DFT results

* CsI2 (space group C2/m), (100)-plane biaxial strain: -1%: DFT (r2SCAN) (remark: without LO-TO splitting) highest Γ-point phonon frequency 156 cm^-1
* IST (In3SbTe2) (space group P-3m1): rMS-RPBEl cell volume per atom 29.4 A^3/atom
* NaLuTe2 (space group R-3m): LMBJ calculated direct band gap 3.056 eV
* Hf2GaN (space group P6_3/mmc), +1% uniaxial deformation along [1-100]: DFT (r2SCAN) average strain perpendicular to the loading direction -0.241 %
* double perovskite strontium aluminum tantalate (space group Fm-3m), -1.2% uniaxial deformation along [001]: GLLB-SC calculated electronic band gap 6.25 eV
* In2ScAlO6 (space group R-3): DFT (PBEsol) electron band mass 0.33 mₑ
* SiSbTe3 (space group R-3): r²SCAN+D3(BJ) formation enthalpy -0.14 eV per atom
* ZnHfSiO5 (space group C2/c): SevenNet-0+D3(BJ) (machine-learned potential) cell volume per atom 13.0 A^3/atom